Crystal  Space group  Method  Formation enthalpy [eV/atom]
Ba8AgN2  C2/m  r2SCAN+rVV10  -0.34
CeMgPd2As2  P-3m1  DFT (r2SCAN)  -0.99
K2MgS2  No. 72  r2SCAN+rVV10  -1.52
Y8PdGa2  No. 12  DFT (r2SCAN)  -0.39
SrPd4SnP2  No. 123  DFT (r2SCAN)  -0.72
PdCu3Ga8  No. 221  DFT (r2SCAN)  -0.19
AgAu2Zn5  No. 139  DFT (r2SCAN)  -0.11
GaAl3  No. 139  DFT (r2SCAN)  0.05
K2Hg2CdTe4  No. 12  r2SCAN+rVV10  -0.61
C14H8Se2  No. 14  r2SCAN+rVV10  0.10
Nb4InC2P  No. 187  DFT (r2SCAN)  -0.71
Fr2NaYbF6  No. 225  DFT (r2SCAN)  -3.44
Cu2InRuO6  No. 15  r2SCAN+U  -1.09
V4N3  No. 139  DFT (r2SCAN)  -1.15
CeEuAgTe3  Cmcm  r2SCAN+rVV10  -1.41
Li4MgNi3O8  No. 13  r2SCAN+U  -1.73
FrPt(SO4)2  No. 2  DFT (r2SCAN)  -1.33
Sr3LaV3O12  Cm  DFT (r2SCAN)  -3.14
CrSn4Se8  R-3m  r2SCAN+rVV10  -0.48
In2Ga2Al  P4/mbm  DFT (r2SCAN)  0.13
Y2IrAuAl4  Amm2  DFT (r2SCAN)  -0.85
La9InSn2  No. 123  DFT (r2SCAN)  -0.50
Ga2SeS2  No. 9  DFT (r2SCAN)  -0.77
Y5Ni2Se2  No. 64  DFT (r2SCAN)  -1.02
CsHgVBr6  No. 5  r2SCAN+U+rVV10  -1.07
Pr3Cu3Sb4  I-43d  DFT (r2SCAN)  -0.89
Fr2AgGaCl6  No. 225  r2SCAN+rVV10  -1.67
Nb5RhIr4  P4/mmm  DFT (r2SCAN)  -0.56
TlNiCl3  P63/mmc  r2SCAN+U  -1.11
C17H13N  No. 15  r2SCAN+rVV10  0.02
KLaAg2Sb2  No. 164  r2SCAN+rVV10  -0.72
La2Pd5Cu2Ag  P4/mbm  DFT (r2SCAN)  -0.57